HSE predicts that Sc on Ti's site in anatase TiO2 in I41/amd (charge 0, spin 1/2, about C2v symmetry, nucleus: Ti with 6 O at 1.83 to 2.09 Å, 2.09 Å from the atom with the most spin, mean of 2 alike) (remark: a lower, rearranged state exists) has a ⁴⁷Ti Fermi contact term a_iso of 3.00 MHz, a ⁴⁷Ti anisotropic hyperfine coupling b (A∥ = a + 2b) of -0.18 MHz, a nuclear quadrupole coupling constant CQ of ⁴⁷Ti of 22.9 MHz, a η of 0.41, an atomic spin population (Voronoi partitioning) of -0.022 electrons and a s-orbital spin population in the atom's PAW sphere of -0.001 electrons.
r²SCAN on HSE06 geometries predicts that hafnium-site titanium complexed with an oxygen interstitial in hafnium dioxide in No. 29 (charge -1, spin 1/2, about C1 symmetry, nucleus: Ti with 7 O at 1.86 to 2.44 Å, part of the defect, 2.96 Å from the atom with the most spin) (remark: transition-metal guests' couplings missed their lab check; this charge is never the stable one; the electron may be partly the host's own; in a test radical the isotropic part was over 25% off the all-electron value) has a ⁴⁷Ti Fermi contact term a_iso of 2.86 MHz and a ⁴⁷Ti anisotropic hyperfine coupling b (A∥ = a + 2b) of 0.18 MHz.
DD-PBE0 on HSE06 geometries predicts that Ti on Al's site next to Y on Al's site in wurtzite AlN in P63mc (charge -1, spin 1, about Cs symmetry, nucleus: Ti with 5 N at 2.04 to 2.69 Å, part of the defect and with the most spin) (remark: transition-metal guests' couplings missed their lab check; much of the isotropic part may be the PAW potential's error; the orbital term is left out, and may be large) has a ⁴⁷Ti Fermi contact term a_iso of 29.4 MHz.